equilibrium [Pb(C6H5O7)(H2O)2]⁻ ⇌ [Pb(C6H4O7)(H2O)]²⁻ + H2O + H⁺ in aqueous solution, ligand, in any protonation state: citrate / r2SCAN-D4/SMD//B3LYP-D4 with no outer waters and a literature proton hydration energy (remark: the same calculation in ωB97M-V/SMD missed its lab check; the method's mean absolute error on like measurements is 4.0 log units) / pKa value at 25 °C 11.0
deprotonation of [Ni(C2H3N3)2(H2O)4]²⁺ in water to give [Ni(C2H2N3)(C2H3N3)(H2O)4]⁺ and H⁺, ligand, in any protonation state: 1,2,4-triazole / r2SCAN-D4/SMD//B3LYP-D4 with no outer waters and a literature proton hydration energy (remark: the same calculation in ωB97M-V/SMD missed its lab check; the method's mean absolute error on like measurements is 4.0 log units) / pKa value at 25 °C 5.9
acid dissociation [Sr(C4H5O6)(H2O)7]⁺(aq) ⇌ [Sr(C4H4O6)(H2O)6](aq) + H2O + H⁺(aq), ligand, in any protonation state: L-tartrate / PBE0-D3(BJ)/SMD//B3LYP-D4 with no outer waters and a literature proton hydration energy (remark: the same calculation in ωB97M-V/SMD missed its lab check; the method's mean absolute error on like measurements is 4.1 log units) / pKa value at 25 °C 4.9
the aqueous equilibrium [Sn(C6H5O2)(H2O)2]⁺ ⇌ [Sn(C6H4O2)(H2O)2] + H⁺, ligand, in any protonation state: catecholate / ωB97M-V/SMD//B3LYP-D4 with no outer waters and a literature proton hydration energy (remark: this method missed its lab check; the method's mean absolute error on like measurements is 4.1 log units) / pKa value at 25 °C -2.0 / standard reaction Gibbs energy at 25 °C -11.2 kJ mol⁻¹
acid dissociation [La(C3H2O4)(H2O)8]⁺(aq) ⇌ [La(C3H2O4)(OH)(H2O)6](aq) + H2O + H⁺(aq), ligand, in any protonation state: malonate / LC-ωPBE-D3(BJ)/SMD//B3LYP-D4 with no outer waters and a literature proton hydration energy (remark: the same calculation in ωB97M-V/SMD missed its lab check; the method's mean absolute error on like measurements is 4.1 log units) / pKa value at 25 °C 12.8
the aqueous equilibrium [NbO(C2H3O2)(OH)2(H2O)2] ⇌ [NbO(C2H3O2)(OH)3(H2O)]⁻ + H⁺, ligand, in any protonation state: acetate / r2SCAN-D4/SMD//B3LYP-D4 with 12 explicit outer waters (remark: the same calculation in ωB97M-V/SMD missed its lab check; the method's mean absolute error on like measurements is 2.6 log units) / pKa value at 25 °C 3.1
the aqueous equilibrium [Hg(C2H3N3)(H2O)5]²⁺ ⇌ [Hg(C2H3N3)(OH)(H2O)]⁺ + 3 H2O + H⁺, ligand, in any protonation state: 1,2,4-triazole / PBE0-D3(BJ)/SMD//B3LYP-D4 with no outer waters and a literature proton hydration energy (remark: the same calculation in ωB97M-V/SMD missed its lab check; the method's mean absolute error on like measurements is 4.1 log units) / pKa value at 25 °C -5.7
the aqueous equilibrium [Ce(HO2)2(H2O)5]²⁺ ⇌ [Ce(HO2)(O2)(H2O)5]⁺ + H⁺, ligand, in any protonation state: peroxide / PBE0-D3(BJ)/SMD//B3LYP-D4 with 12 explicit outer waters (remark: the same calculation in ωB97M-V/SMD missed its lab check; the method's mean absolute error on like measurements is 2.2 log units) / pKa value at 25 °C -0.3
acid dissociation [Zr(C2O4)(H2O)6]²⁺ ⇌ [Zr(C2O4)(OH)(H2O)4]⁺ + H2O + H⁺ in water, ligand, in any protonation state: oxalate / r2SCAN-D4/SMD//B3LYP-D4 with no outer waters and a literature proton hydration energy (remark: the same calculation in ωB97M-V/SMD missed its lab check; the method's mean absolute error on like measurements is 4.0 log units) / pKa value at 25 °C -4.5
loss of H⁺ from the neutral complex [Mn(C3H2O4)(H2O)4] to give [Mn(C3H2O4)(OH)(H2O)3]⁻ in water, ligand, in any protonation state: malonate / PBE0-D3(BJ)/SMD//B3LYP-D4 with no outer waters and a literature proton hydration energy (remark: the same calculation in ωB97M-V/SMD missed its lab check; the method's mean absolute error on like measurements is 4.1 log units) / pKa value at 25 °C 15.8
deprotonation of [Cr(H3SiO4)(H2O)5]²⁺ in water to give [Cr(H3SiO4)(OH)(H2O)4]⁺ and H⁺, ligand, in any protonation state: silicate / ωB97M-V/SMD//B3LYP-D4 with no outer waters and a literature proton hydration energy (remark: this method missed its lab check; the method's mean absolute error on like measurements is 4.1 log units) / pKa value at 25 °C -2.0 / standard reaction Gibbs energy at 25 °C -11.3 kJ mol⁻¹
the aqueous equilibrium [Fe(CH3N5)2(OH)2(H2O)2]⁺ ⇌ [Fe(CH2N5)(CH3N5)(OH)2(H2O)2] + H⁺, ligand, in any protonation state: 5-aminotetrazolate / PBE0-D3(BJ)/SMD//B3LYP-D4 with 12 explicit outer waters (remark: the same calculation in ωB97M-V/SMD missed its lab check; the method's mean absolute error on like measurements is 2.2 log units) / pKa value at 25 °C 3.2
aqueous-phase process [In(C4H4O6)(H2O)4]⁺ + H2O → [In(C4H4O6)(OH)(H2O)4] + H⁺, ligand, in any protonation state: L-tartrate / ωB97M-V/SMD//B3LYP-D4 with no outer waters and a literature proton hydration energy (remark: this method missed its lab check; the method's mean absolute error on like measurements is 4.1 log units) / pKa value at 25 °C 0.3 / standard reaction Gibbs energy at 25 °C 2.0 kJ mol⁻¹
the aqueous equilibrium [Te(HO2)(OH)3(H2O)] ⇌ [TeO(HO2)(OH)2]⁻ + H2O + H⁺, ligand, in any protonation state: peroxide / ωB97M-V/SMD//B3LYP-D4 with 12 explicit outer waters (remark: this method missed its lab check; the method's mean absolute error on like measurements is 1.6 log units) / pKa value at 25 °C 6.4 / standard reaction Gibbs energy at 25 °C 36.8 kJ mol⁻¹
loss of H⁺ from the neutral complex [TaO(C2HO4)(C2O4)(H2O)2] to give [Ta(C2O4)2(OH)2(H2O)]⁻ in water, ligand, in any protonation state: oxalate / ωB97M-V/SMD//B3LYP-D4 with no outer waters and a literature proton hydration energy (remark: this method missed its lab check; the method's mean absolute error on like measurements is 4.1 log units) / pKa value at 25 °C -9.6 / standard reaction Gibbs energy at 25 °C -54.7 kJ mol⁻¹
the aqueous equilibrium [Ge(C2O4)2(H2O)2] ⇌ [Ge(C2O4)2(OH)(H2O)]⁻ + H⁺, ligand, in any protonation state: oxalate / r2SCAN-D4/SMD//B3LYP-D4 with 12 explicit outer waters (remark: the same calculation in ωB97M-V/SMD missed its lab check; the method's mean absolute error on like measurements is 2.6 log units) / pKa value at 25 °C 2.2
dissociation of aqueous [Sn(C3H2O4)(H2O)2] into [Sn(C3H2O4)(OH)]⁻, H⁺ and H2O, ligand, in any protonation state: malonate / r2SCAN-D4/SMD//B3LYP-D4 with 12 explicit outer waters (remark: the same calculation in ωB97M-V/SMD missed its lab check; the method's mean absolute error on like measurements is 2.6 log units) / pKa value at 25 °C 4.9
aqueous speciation reaction [B(C4H4O6)(OH)] + H2O = [B(C4H4O6)(OH)2]^- + H^+, ligand, in any protonation state: L-tartrate / DLPNO-CCSD(T)/CBS//B3LYP-D4 plus ωB97M-V/SMD solvation with no outer waters and a literature proton hydration energy (remark: the same calculation in ωB97M-V/SMD missed its lab check; the method's mean absolute error on like measurements is 4.4 log units) / pKa value at 25 °C 1.8
acid dissociation [Hf(C2O4)(H2O)6]²⁺ ⇌ [Hf(C2O4)(OH)(H2O)4]⁺ + H2O + H⁺ in water, ligand, in any protonation state: oxalate / ωB97M-V/SMD//B3LYP-D4 with 12 explicit outer waters plus a DLPNO-CCSD(T) correction found without them (remark: the same calculation in ωB97M-V/SMD missed its lab check; the method's mean absolute error on like measurements is 1.9 log units) / pKa value at 25 °C -1.2
acid dissociation [Sn(C2H9N2)(OH)(H2O)3]²⁺ ⇌ [Sn(C2H8N2)(OH)]⁺ + 3 H2O + H⁺ in water, ligand, in any protonation state: ethylenediamine / ωB97M-V/C-PCM//B3LYP-D4 with no outer waters and a literature proton hydration energy (remark: the same calculation in ωB97M-V/SMD missed its lab check) / pKa value at 25 °C -4.7
dissociation of aqueous [Zr(H3SiO4)2(OH)2(H2O)3] into [Zr(H3SiO4)2(OH)3(H2O)]⁻, H⁺ and H2O, ligand, in any protonation state: silicate / ωB97M-V/C-PCM//B3LYP-D4 with no outer waters and a literature proton hydration energy (remark: the same calculation in ωB97M-V/SMD missed its lab check) / pKa value at 25 °C 2.3
deprotonation of [Ce(NO3)(H2O)7]²⁺ in water to give [Ce(NO3)(OH)(H2O)6]⁺ and H⁺, ligand, in any protonation state: nitrate / LC-ωPBE-D3(BJ)/SMD//B3LYP-D4 with no outer waters and a literature proton hydration energy (remark: the same calculation in ωB97M-V/SMD missed its lab check; the method's mean absolute error on like measurements is 4.1 log units) / pKa value at 25 °C 8.9
the aqueous equilibrium [Pt(NH2OH)(H2O)3]²⁺ ⇌ [Pt(NH2OH)(OH)(H2O)2]⁺ + H⁺, ligand, in any protonation state: hydroxylamine / LC-ωPBE-D3(BJ)/SMD//B3LYP-D4 with no outer waters and a literature proton hydration energy (remark: the same calculation in ωB97M-V/SMD missed its lab check; the method's mean absolute error on like measurements is 4.1 log units) / pKa value at 25 °C -1.0
aqueous-phase conversion of [TeO(C2O4)(OH)3]⁻ to [TeO(C2O4)(OH)4]²⁻ that consumes H2O and liberates H⁺, ligand, in any protonation state: oxalate / PBE0-D3(BJ)/SMD//B3LYP-D4 with no outer waters and a literature proton hydration energy (remark: the same calculation in ωB97M-V/SMD missed its lab check; the method's mean absolute error on like measurements is 4.1 log units) / pKa value at 25 °C 10.0